First-principles data

ordered Ta0.5Nb0.5N (space group #187); DFT (PBEsol); density of states within about 0.2 eV of the Fermi level 0.189 states/eV per atom; mean Fermi velocity 4.595 10⁵ m/s; shear modulus (Hill average) 216.9 GPa; Young's modulus (Hill average) 538.7 GPa; elastic constant C11 645.1 GPa; elastic constant C12 230.3 GPa
Pd4GeV (space group P-6m2); MACE-MPA-0 (machine-learned potential); shear modulus (Hill average) 28.40 GPa; Young's modulus (Hill average) 80.17 GPa; elastic constant C11 206.9 GPa; elastic constant C12 163.4 GPa; elastic constant C13 96.29 GPa; elastic constant C33 236.6 GPa
ordered Mg0.5Zn0.5Te (space group #115), +1.6% biaxial strain in the (110) plane; PBE+D3(BJ); calculated smallest direct gap 1.368 eV
NdCr4P4 (space group #137); DFT (PBE); energy of formation -0.49 eV per atom
ordered BiSbSe0.5S1.5Te, two-dimensional structure; HSE06 hybrid DFT; calculated smallest direct gap 1.781 eV
Ru4Ir (space group #8), +3% uniaxial strain along [010]; DFT (PBEsol); density of states within about 0.2 eV of the Fermi level 0.790 states/eV per atom; energy relative to the unstrained cell 18.61 meV/atom; uniaxial stress, positive in tension 14.36 GPa
SnSeTe, two-dimensional structure, +2.4% biaxial strain in its plane; r2SCAN meta-GGA (remark: doubtful); energy relative to the unstrained cell 10.24 meV/atom
ordered PtNiGe0.5Si0.5 (space group #187); PET-OMat-S (machine-learned potential); volume 13.3 Å³ per atom
Hg2ZnTe3 (space group #44), +2% uniaxial strain along [010]; CHGNet 0.3.0 (machine-learned potential) (remark: doubtful: it relaxed to a cell whose proportions differ from the given one's by over 8%); volume 34.1 Å³ per atom
SnSrHf2O6 (space group #123); DFT (PBEsol); volume 13.7 Å³ per atom
Pb2CGe (space group #115); DFT (PBE) (remark: doubtful); lattice constant c 6.272 Å
SrInVO4 (space group #107), at 5 GPa; r2SCAN meta-GGA (remark: doubtful: a missing or small moment may come from starting with too little spin, or none); density of states within about 0.2 eV of the Fermi level 0.360 states/eV per atom
NaHZnSiO4 (space group P212121), +1.5% biaxial strain in the (100) plane; DFT (PBEsol); energy relative to the unstrained cell 1.983 meV/atom; mean in-plane stress, positive in tension 2.112 GPa
GaAlNSb (space group R3m); DFT (PBEsol); density of states within about 0.2 eV of the Fermi level 0.373 states/eV per atom; mean Fermi velocity 5.577 10⁵ m/s
HfSeTe (space group P-6m2); DFT-LDA; density of states within about 0.2 eV of the Fermi level 0.362 states/eV per atom
rocksalt CrN (space group #225); HSE06 hybrid DFT (remark: not the ground state); net moment 1.48 μB per atom
ordered Li3Cd0.5Zn0.5 (space group #166), -3.6% biaxial strain in the (0001) plane; DFT-LDA; density of states within about 0.2 eV of the Fermi level 0.402 states/eV per atom; energy relative to the unstrained cell 8.749 meV/atom; mean in-plane stress, positive in tension -2.454 GPa
MnFe3Pt2Pd2 (space group #47), +2.4% uniaxial strain along [100]; DFT (PBEsol); net moment 1.64 μB per atom
Ru4Pt2NiAl7 (space group #99); MACE-MPA-0 (machine-learned potential); energy of formation -0.79 eV per atom
FeCoPtNi (space group #25); PET-OMat-S (machine-learned potential); volume 12.4 Å³ per atom
Bi2SeTe2, two-dimensional structure, +2% uniaxial strain in its plane, at right angles to a shortest lattice vector, other dimensions held; r2SCAN meta-GGA (remark: doubtful); ionization potential 6.23 eV
ordered In0.5Ga1.5O3 (space group #146), +2.4% biaxial strain in the (0001) plane, other dimensions held; PET-OMat-S (machine-learned potential); energy relative to the unstrained cell 16.90 meV/atom; mean in-plane stress, positive in tension 9.872 GPa
LuYSi2O7 (space group C2/c); r2SCAN meta-GGA; energy of formation -3.54 eV per atom
GaAlN2 (space group Cm), -1.2% biaxial strain in the (001) plane; DFT (PBE); volume 11.0 Å³ per atom
Ta3VSe10 (space group #8), -1% biaxial strain in the (001) plane; MACE-MPA-0 (machine-learned potential) (remark: doubtful: it relaxed to a cell whose proportions differ from the given one's by over 8%); energy relative to the unstrained cell 0.799 meV/atom; mean in-plane stress, positive in tension -0.419 GPa
Cd3STe2 (space group #8), at 2 GPa; Stillinger-Weber (force field); volume 29.5 Å³ per atom
ordered TiSSe0.25Te0.75 (space group #6); optB88-vdW (remark: doubtful: it includes the strain energy of another functional's geometry); energy of formation -1.06 eV per atom
CuAu-I Ga0.5Al0.5As, +3% uniaxial strain along [100], other dimensions held; DFT-LDA; hole mass (harmonic mean over directions) 0.136 m_e; energy relative to the unstrained cell 8.383 meV/atom; uniaxial stress, positive in tension 3.927 GPa
InGa5Sb6 (space group #8); PET-MAD-S 1.6 (machine-learned potential); energy of formation -0.21 eV per atom
ZrTaC2 (space group #166); LAK; density of states within about 0.2 eV of the Fermi level 0.254 states/eV per atom; mean Fermi velocity 8.170 10⁵ m/s
CuAlC2O6 (space group #148), +1.5% biaxial strain in the (0001) plane; DFT (PBEsol); energy relative to the unstrained cell 3.697 meV/atom; mean in-plane stress, positive in tension 4.294 GPa
orthorhombic NiGe (space group #62), -3% biaxial strain in the (010) plane; WC; density of states within about 0.2 eV of the Fermi level 0.303 states/eV per atom